First-principles data

Q: What does DFT-LDA give for Bi2GaZnHg in P2/m, monoclinic?
A: The N(E) within ~0.2 eV of E_F is 0.401 states/eV per atom.

Q: What does DFT (PBEsol) give for VTaH in Cm, monoclinic?
A: The N(E) within ~0.2 eV of E_F is 0.622 states/eV per atom and the mean magnitude of the group velocity on the Fermi surface is 4.464 10⁵ m/s.

Task: estimate the AM05 result for γ-titanium aluminide.
Answer: N(E) within ~0.2 eV of E_F 0.930 states/eV per atom and mean magnitude of the group velocity on the Fermi surface 3.620 10⁵ m/s

Q: What does rVV10 give for SnZrSe2Te2 in P2/m, monoclinic (in the ZrPtSe2Te2 lattice)?
A: The N(E) within ~0.2 eV of E_F is 0.427 states/eV per atom.

Q: What does WC give for body-centered cubic metallic lithium?
A: The N(E) within ~0.2 eV of E_F is 0.478 states/eV per atom and the mean magnitude of the group velocity on the Fermi surface is 8.418 10⁵ m/s.

Task: estimate the DFT (PBEsol) result for CrNbC in P3m1, trigonal.
Answer: N(E) within ~0.2 eV of E_F 0.488 states/eV per atom and mean magnitude of the group velocity on the Fermi surface 3.711 10⁵ m/s

Q: What does BLYP give for L12 Ag3Au in Pm-3m (on the lattice of Ag3In)?
A: The N(E) within ~0.2 eV of E_F is 0.290 states/eV per atom.

Task: estimate the DFT (PBEsol) result for tantalum monocarbide in Fm-3m, cubic (in the VC lattice).
Answer: N(E) within ~0.2 eV of E_F 0.252 states/eV per atom and mean magnitude of the group velocity on the Fermi surface 11.00 10⁵ m/s

Q: What does DFT (PBEsol) give for CsCl-type CdCa?
A: The N(E) within ~0.2 eV of E_F is 0.674 states/eV per atom and the mean magnitude of the group velocity on the Fermi surface is 6.916 10⁵ m/s.

Q: What does LAK give for OsBC in P-6m2, hexagonal (in the MnBC lattice)?
A: The N(E) within ~0.2 eV of E_F is 0.643 states/eV per atom and the mean magnitude of the group velocity on the Fermi surface is 4.827 10⁵ m/s.

Q: What does AM05+SOC give for hexagonal close-packed iridium (+2% (0001) biaxial strain)?
A: The N(E) within ~0.2 eV of E_F is 1.285 states/eV per atom.

Q: What does DFT-LDA give for HgPbSe2 in R-3m, rhombohedral (pressure: 1 GPa)?
A: The N(E) within ~0.2 eV of E_F is 0.256 states/eV per atom and the mean magnitude of the group velocity on the Fermi surface is 6.052 10⁵ m/s.

Q: What does DFT (PBEsol) give for HfTa2TiSi4 in Pmm2?
A: The N(E) within ~0.2 eV of E_F is 0.460 states/eV per atom.

Task: estimate the DFT (PBEsol) result for Sn3C2Ge in I-4m2 (-0.75% uniaxial strain along [110]).
Answer: N(E) within ~0.2 eV of E_F 0.123 states/eV per atom, elastic strain energy 0.335 meV per atom and uniaxial stress (tension positive) -0.728 GPa

Q: What does DFT (PBE) give for NiCu3 in Pmmm (remark: doubtful)?
A: The N(E) within ~0.2 eV of E_F is 0.543 states/eV per atom.

Task: estimate the optB88-vdW result for PbZnSiS4 in R3m (at 6 GPa).
Answer: N(E) within ~0.2 eV of E_F 0.307 states/eV per atom